First-principles data

a Ge dangling bond (backed by two Si and one Ge) near the interface of SiO2 on relaxed Si0.5Ge0.5(001), 0.5 Å into the Si0.5Ge0.5 from interface 2, total charge 0, reaction: Ge• + H2O → Ge-OH + H / r2SCAN+rVV10 (remark: one path at one site in one model; the released atom ends up bonded, not free; not checked against measurements) / E$_{a}$ (forward) 1.18 eV / E$_{TS}$ − E$_{FS}$ 0.85 eV / reaction energy ΔE$_{r}$ (E$_{FS}$ − E$_{IS}$) 0.33 eV
Si dangling bond bonded to three C atoms near the interface between nitrided SiO$_{2}$ and the polar faces of 4H-SiC, 0.7 Å into the 4H-SiC from interface 1, the Si face, (0001), of 4H-SiC against nitrided SiO2, total charge 0, reaction: Si-H + NH3 → Si-NH2 + H2 / RPBE (remark: one path at one site in one model; an end point may not be fully relaxed; not checked against measurements) / E$_{a}$ (forward) 0.51 eV / E$_{TS}$ − E$_{FS}$ 0.17 eV / reaction energy ΔE$_{r}$ (E$_{FS}$ − E$_{IS}$) 0.34 eV
near-interface V_N in a pseudomorphic Al$_{0.25}$Ga$_{0.75}$N/GaN(0001) heterostructure, 6.2 Å into the GaN from interface 2, the N face, (000-1), of GaN against Al0.25Ga0.75N, total charge +2, reaction: H in the N vacancy → the vacancy + H on a nearby anion / hybrid DFT (HSE06) (remark: one path at one site in one model; not checked against measurements) / E$_{a}$ (forward) 2.40 eV
near-interface oxygen vacancy in the a-Al$_{2}$O$_{3}$/SnO(001) stack, 2.7 Å into the SnO from interface 1, total charge 0, reaction: the O vacancy + H2 → 2 H on its cations / HISS (remark: one path at one site in one model; not checked against measurements) / E$_{a}$ (forward) 1.14 eV / E$_{TS}$ − E$_{FS}$ 0.94 eV / reaction energy ΔE$_{r}$ (E$_{FS}$ − E$_{IS}$) 0.19 eV
O vacancy near the o-HfO$_{2}$(100)/a-SiO$_{2}$ interface, 1.9 Å into the amorphous SiO2 from interface 1, total charge 0, reaction: Si-Si + H2 → Si-H + H-Si / DFT (r2SCAN) (remark: one path at one site in one model; may include a change elsewhere in the stack; not checked against measurements) / E$_{a}$ (forward) 2.38 eV
unsaturated bond on a Ga atom bonded to three N atoms, close to the interface of SiO$_{2}$ on the polar faces of Al$_{0.25}$Ga$_{0.75}$N, 0.6 Å into the Al0.25Ga0.75N from interface 1, the metal face, (0001), of Al0.25Ga0.75N against SiO2, total charge 0, reaction: among the atoms of Ga-H + H2O, a step that breaks Ga-H, Ga-O and O-H and forms Al-O, Ga-O and H-H / DFT (r2SCAN) (remark: one path at one site in one model; a more direct path may be much lower; may include a change elsewhere in the stack; not checked against measurements) / E$_{a}$ (forward) 1.17 eV / E$_{TS}$ − E$_{FS}$ 0.24 eV
near-interface As dangling-bond trap with Al, Ga and In back bonds (one of each) for Al$_{2}$O$_{3}$ on As-terminated In$_{0.5}$Ga$_{0.5}$As(001), 1.1 Å into the In0.5Ga0.5As from interface 1, the upper As-terminated (001) face of In0.5Ga0.5As against Al2O3, total charge 0, reaction: among the atoms of As• + NH3, a step that breaks As-As and N-H and forms As-H and As-N / DFT (r2SCAN) (remark: one path at one site in one model; a more direct path may be much lower; not checked against measurements) / E$_{a}$ (forward) 1.10 eV / E$_{TS}$ − E$_{FS}$ 0.40 eV
a Si dangling bond (backed by three N) near the interface of Si3N4 on the polar faces of Al0.25Ga0.75N, 5.1 Å into the amorphous Si3N4 from interface 2, the N face, (000-1), of Al0.25Ga0.75N against Si3N4, total charge 0, reaction: among the atoms of Si-H + NH3, a step that breaks Si-H, Si-H and N-H and forms Si-H, Si-H and H-N / HISS (remark: one path at one site in one model; a more direct path may be much lower; not checked against measurements) / E$_{a}$ (forward) 1.81 eV / E$_{TS}$ − E$_{FS}$ 1.81 eV
SiO$_{2}$/Si(001), Si dangling bond (backed by three Si, a centre of the Pb family) near the interface, 0.9 Å into the Si from interface 1, total charge 0, reaction: Si-H + H2O → Si-OH + H2 / RPBE (remark: one path at one site in one model; the reactants have a lower arrangement; not checked against measurements) / E$_{a}$ (forward) 1.13 eV / reaction energy ΔE$_{r}$ (E$_{FS}$ − E$_{IS}$) -0.76 eV
O vacancy near the o-Hf$_{0.5}$Zr$_{0.5}$O$_{2}$(100)/a-SiO$_{2}$ interface, 1.8 Å into the orthorhombic Hf0.5Zr0.5O2 from interface 1, total charge +2, reaction: H in the O vacancy + H on a nearby anion → the vacancy + H2 / HISS (remark: one path at one site in one model; may include a change elsewhere in the stack; the reactants have a lower arrangement; not checked against measurements) / E$_{a}$ (forward) 0.40 eV
an In dangling bond (backed by two As and one O) near the interface of Al2O3 on In-terminated InAs(001), 0.7 Å into the InAs from interface 2, the lower cation-terminated (001) face of InAs against Al2O3, total charge 0, reaction: among the atoms of In• + HF, a step that breaks In-As and F-H and forms In-O, In-H and Al-F / DFT (r2SCAN) (remark: one path at one site in one model; a more direct path may be much lower; not checked against measurements) / E$_{a}$ (forward) 0.07 eV
a regular Si-O bond near the interface of HfO2/nitrided SiO2 on Si(001), 1.4 Å into the amorphous SiO2 from interface 2, the first interface of SiO2 with HfO2, total charge 0, reaction: among the atoms of Si-O + a free H atom, a step that breaks Hf-O and Hf-O and forms Hf-O, Hf-O, Hf-O and O-H / hybrid DFT (HSE06) (remark: one path at one site in one model; a more direct path may be much lower; the path may cross electronic states; may include a change elsewhere in the stack; not checked against measurements) / E$_{a}$ (forward) 1.08 eV
threefold-coordinated Si atom bonded to two Si and one O, close to the HfO$_{2}$/Si(001) interface, 0.4 Å into the Si from interface 1, the upper (001) face of Si against HfO2, total charge 0, reaction: Si-H → H in one of that atom's back bonds / HISS (remark: one path at one site in one model; the same calculation in HSE06 missed its lab check) / E$_{a}$ (forward) 2.15 eV / E$_{TS}$ − E$_{FS}$ 0.12 eV / reaction energy ΔE$_{r}$ (E$_{FS}$ − E$_{IS}$) 2.03 eV
regular network Zr-O bond near the interface of a-Al$_{2}$O$_{3}$ with an a-ZrO$_{2}$ overlayer, 1.3 Å into the amorphous ZrO2 from interface 1, total charge 0, reaction: Zr-O + H2 → Zr-H + H-O / RPBE (remark: one path at one site in one model; not checked against measurements) / E$_{a}$ (forward) 0.39 eV / E$_{TS}$ − E$_{FS}$ 0.70 eV / reaction energy ΔE$_{r}$ (E$_{FS}$ − E$_{IS}$) -0.31 eV
threefold-coordinated Ge atom bonded to two Ge and one O, close to the HfO$_{2}$/Ge(001) interface, 0.4 Å into the Ge from interface 2, the lower (001) face of Ge against HfO2, total charge 0, reaction: Ge• + H2O → Ge-OH + H / RPBE (remark: one path at one site in one model; the start was held apart, and is no minimum; the released atom ends up bonded, not free; may include a change elsewhere in the stack; more than one step, with one saddle converged; the path dips below its start; not checked against measurements) / E$_{a}$ (forward) 0.75 eV
SiO$_{2}$/Si$_{0.75}$Ge$_{0.25}$(001) strained to Si, Si dangling bond (backed by two Si and one Ge, a model of the Pb1 centre) near the interface, 1.0 Å into the Si0.75Ge0.25 from interface 1, total charge 0, reaction: Si• + NH3 → Si-NH2 + H / hybrid DFT (HSE06) (remark: one path at one site in one model; the bonds that change differ from those named; the released atom ends up bonded, not free; not checked against measurements) / E$_{a}$ (forward) 1.77 eV